Formula & System & Functional & Remark & Result \\
\hline
low-density a-InGaZnO₄ (ρ = 5.24 g/cm³) & O atom (bonded to 3 In; to 4 In without the defect; 3.00 Å from the defect) at an O vacancy with one H 3.9 Å away (charge -1; as H on metal; the missing O was bonded to 2 In and 1 Ga; the metals nearest to the vacant site are In at 1.6 Å, In at 2.0 Å, In at 2.9 Å, In at 3.5 Å and Ga at 3.5 Å) & HSE06 on r2SCAN geometries & such values missed their lab check; a learned potential made the glass; metals trap two of the electrons, and in HSE06 such forms are almost never as stable as charge +1 & C_Q(¹⁷O) 5.86 MHz \\
a-InGaZnO (In:Ga:Zn = 3:2:1) & O atom (bonded to 1 In and 3 Zn at 1.93 to 2.08 Å), sample 3, generated by quenching, no defect introduced & HSE06 on r2SCAN geometries & such values missed their lab check; a learned potential made the glass; the sign means little, as η is near 1 & C_Q(¹⁷O) -2.58 MHz \\
amorphous indium zinc oxide with an atomic In:Zn ratio of 1:1 & O atom (bonded to 2 In and 1 Zn at 1.89 to 2.12 Å), sample 6, generated by quenching, no defect introduced & HSE06 on r2SCAN geometries & such values missed their lab check; a learned potential made the glass & C_Q(¹⁷O) 4.19 MHz \\
a-InGaZnO (In:Ga:Zn = 1:2:1) & O atom (bonded to 3 Ga; 1.70 Å from the defect) at interstitial H (charge -1; as a hydroxyl; nearest metals Zn at 2.5 Å, Zn at 2.5 Å, Ga at 2.6 Å, Ga at 2.6 Å and Ga at 2.9 Å) & LAK on r2SCAN geometries & such values missed their lab check; a learned potential made the glass; metals trap two of the electrons, and in HSE06 such forms are almost never as stable as charge +1; includes a lasting rearrangement of the glass & C_Q(¹⁷O) 4.47 MHz \\
a-InGaZnO (In:Ga:Zn = 1:3:2) & O atom (of a hydroxyl; neighbours Zn at 2.00 Å (which has 5 O), In at 2.26 Å (4 O); H at 0.965 Å; 0.97 Å from the defect) at interstitial H (charge -1; as a hydroxyl; nearest metals Ga at 2.4 Å, Zn at 2.4 Å, In at 2.7 Å, Ga at 3.0 Å and Ga at 3.0 Å) & LAK on r2SCAN geometries & such values missed their lab check; a learned potential made the glass; metals trap two of the electrons, and in HSE06 such forms are almost never as stable as charge +1 & C_Q(¹⁷O) -7.36 MHz; EFG asymmetry parameter η 0.30 \\
a-InGaZnO (In:Ga:Zn = 2:3:1) & O atom (bonded to 1 In, 1 Ga and 2 Zn; 3.81 Å from the defect) at an O vacancy (charge 0; the missing O was bonded to 1 In and 2 Ga; nearest metals In at 1.3 Å, Ga at 1.8 Å, Ga at 2.4 Å, In at 3.3 Å and Zn at 3.5 Å) & LAK on r2SCAN geometries & such values missed their lab check; a learned potential made the glass; the sign means little, as η is near 1 & C_Q(¹⁷O) -2.38 MHz \\
amorphous gallium zinc oxide with an atomic Ga:Zn ratio of 5:1 & O atom (bonded to 2 Ga and 1 Zn; 3.70 Å from the defect) at interstitial H (charge +1; as a hydroxyl; nearest metals Ga at 2.4 Å, Ga at 2.4 Å, Ga at 2.6 Å, Zn at 2.7 Å and Zn at 3.1 Å) & LAK on r2SCAN geometries & such values missed their lab check; a learned potential made the glass & C_Q(¹⁷O) 3.35 MHz \\
amorphous gallium zinc oxide with an atomic Ga:Zn ratio of 1:1 & O atom (bonded to 1 Ga and 2 Zn; to 1 Ga and 3 Zn without the defect; 3.24 Å from the defect) at an O vacancy holding one H (charge -1; as H on metal; the missing O was bonded to 1 Ga and 2 Zn; nearest metals Zn at 1.5 Å, Zn at 2.1 Å, Ga at 2.7 Å, Ga at 2.9 Å and Ga at 3.4 Å) & r2SCAN & such values missed their lab check; a learned potential made the glass; metals trap two of the electrons & C_Q(¹⁷O) 3.44 MHz; EFG asymmetry parameter η 0.69 \\
amorphous gallium zinc oxide with an atomic Ga:Zn ratio of 2:1 & O atom (bonded to 3 Ga; 2.65 Å from the defect) at interstitial H (charge -1; as H on metal; nearest metals Ga at 1.6 Å, Ga at 2.0 Å, Ga at 2.5 Å, Ga at 3.1 Å and Zn at 3.4 Å) & HSE06 on r2SCAN geometries & such values missed their lab check; a learned potential made the glass; usually not the lowest form at this charge & C_Q(¹⁷O) 5.84 MHz \\
amorphous gallium zinc oxide with an atomic Ga:Zn ratio of 1:2 & O atom (bonded to 4 Zn; 3.32 Å from the defect) at interstitial H (charge -1; as H on metal; nearest metals Zn at 1.6 Å, Zn at 1.8 Å, Ga at 3.2 Å, Ga at 3.4 Å and Zn at 3.5 Å) & LAK on r2SCAN geometries & such values missed their lab check; a learned potential made the glass; usually not the lowest form at this charge; includes a lasting rearrangement of the glass & C_Q(¹⁷O) 1.28 MHz \\
a-InGaZnO (In:Ga:Zn = 5:1:6) & O atom (bonded to 1 Ga and 2 Zn; 3.72 Å from the defect) at an O vacancy (charge 0; the missing O was bonded to 1 In and 3 Zn; nearest metals In at 1.8 Å, Zn at 1.9 Å, Zn at 2.1 Å, Zn at 2.7 Å and Zn at 3.7 Å) & HSE06 on r2SCAN geometries & such values missed their lab check; a learned potential made the glass & C_Q(¹⁷O) 4.01 MHz \\
amorphous indium gallium oxide with an atomic In:Ga ratio of 1:5 & O atom (bonded to 3 Ga at 1.82 to 2.08 Å), sample 6, generated by quenching, no defect introduced & HSE06 on r2SCAN geometries & such values missed their lab check; a learned potential made the glass & C_Q(¹⁷O) 6.56 MHz \\